1. monoclinic WSeTe (C2/m), under biaxial strain of -1% in the (100) plane: optPBE-vdW calculated energy band gap 0.00 eV
2. tetragonal rubidium lithium magnesium sulfide (RbLiMgS2) (I-4m2): DFT (LDA) calculated energy band gap 2.99 eV